Computed values

InGaZnO4 (space group #10), substitutional N impurity at the O site neighboring a substitutional Si impurity at the Ga site, cation-ordered phase, lowest-total-energy configuration at each defect charge
functional: DD-r2SCAN
remark: not checked against measurements
defect relaxation volume in charge state +1 at E_F = E_VBM: 0.1 Å³
defect relaxation volume in charge state +1 at E_F = E_CBM: 3.8 Å³

theta-CuAl2, substitutional Mg impurity at the Cu site
functional: PBEsol
remark: not checked against measurements
V_rel: 12.4 Å³
strain derivative of the formation energy under tensile biaxial strain in the (001) plane: -97 meV/%
strain coefficient of the formation energy for uniaxial stress along [100], tension positive: -32 meV/%